HSE06 with independent particles run on Al4 As2 Mn1 P2 Se1 (Imm2), wavelength: 248 finished: HSE06 absorption coefficient at 248 nm = 106.53 per μm, ε∞ (HSE06-IPA) = 7.00
HSE06 with independent particles run on Li1 S2 Sb1 (R3̄m), wavelength: 248 finished: HSE06 absorption coefficient at 248 nm = 140.52 per μm, ε∞ (HSE06-IPA) = 10.12